| crystal | symmetry | system | method | remark | result |
|---|---|---|---|---|---|
| RuLaBa2O6 | Fm-3m, no. 225 | - | PBEsol+DMFT | not the ground state | max. long-lived d moment (PM state) 2.395 Bohr magnetons; max. d-shell μ_inst 2.707 Bohr magnetons |
| monostrontium ruthenate | I4/mcm, no. 140 | indium-for-strontium substitution (In_Sr), 1 out of 8 | PBEsol+DMFT | - | max. long-lived d moment (PM state) 1.105 Bohr magnetons; max. d-shell μ_inst 1.788 Bohr magnetons |
| GaCoFeSi | F-43m, no. 216 | - | PBEsol+DMFT | - | max. long-lived d moment (PM state) 0.310 Bohr magnetons; max. d-shell μ_inst 1.638 Bohr magnetons; effective mass enhancement 1.484 |
| VMoS3Te | P3m1, no. 156 | antimony-for-molybdenum substitution (Sb_Mo) (3-fold site), 1 out of 6 | PBEsol+DMFT | - | max. long-lived d moment (PM state) 0.703 Bohr magnetons; max. d-shell μ_inst 1.955 Bohr magnetons |
| FePb2C6N6 | P-3 | - | PBEsol+DMFT | - | max. long-lived d moment (PM state) 0.058 Bohr magnetons; max. d-shell μ_inst 1.436 Bohr magnetons |
| ZnNiCoZr | F-43m, no. 216 | - | PBEsol+DMFT | - | max. long-lived d moment (PM state) 0.409 Bohr magnetons; max. d-shell μ_inst 1.447 Bohr magnetons; effective mass enhancement 1.492 |
| MoTiS2Se2 | P3m1, no. 156 | chlorine-for-sulfur substitution (Cl_S) (next to 3 Ti), 1 out of 8 | PBEsol+DMFT | - | max. long-lived d moment (PM state) 0.223 Bohr magnetons; max. d-shell μ_inst 1.759 Bohr magnetons |
| V3Ag2S6Te | P-62m, no. 189 | nitrogen-for-sulfur substitution (N_S) (4-fold site), doped with 5.56% nitrogen | PBEsol+DMFT | - | max. long-lived d moment (PM state) 0.335 Bohr magnetons; max. d-shell μ_inst 1.851 Bohr magnetons |